orthorhombic FeB₂ (iron diboride) (Pnma), temperature: 300, mass of: B, mass: 26.5 / Boltzmann equation in r2SCAN, with B's mass set to 26.5 / orientation-averaged phonon thermal conductivity at room temperature from the Boltzmann transport equation using r²SCAN and a modified mass for one element 34.44 W/mK / largest principal value of the r2SCAN BTE lattice thermal conductivity tensor at room temperature with the mass of one element artificially altered 38.60 W/mK / lowest directional κ_L at room temperature (r2SCAN, phonon BTE, mass of one element altered) 31.43 W/mK / lattice thermal conductivity anisotropy κ_max/κ_min at room temperature with one element's mass changed (BTE, r2SCAN) 1.23 / mean phonon thermal conductivity of the isotopically pure crystal at room temperature from the Boltzmann transport equation in r2SCAN, with the mass of one element altered 40.91 W/mK / r²SCAN BTE mode-averaged phonon linewidth normalized by frequency at room temperature with mass substitution on one element 0.32 %
CaRhBi2 (P4/nmm) / r2SCAN (remark: the magnetic order is undecided) / magnetic moment per atom 0.10 μ_B/atom